DFT results

With MACE-MPA-0 (machine-learned potential), we obtain for MnFe2Si (R-3m) (+0.75% biaxial strain in the (11-20) plane) an E_strained − E_unstrained of 1.493 meV/atom and a half-trace of the in-plane stress tensor (compression negative) of 2.895 GPa.
With PBE, we obtain for tetragonal ordered Hf0.5Zr0.5O2 (P-4m2) ((001) biaxial strain, ε = +1.6%) an E_strained − E_unstrained of 9.838 meV/atom and a half-trace of the in-plane stress tensor (compression negative) of 8.524 GPa.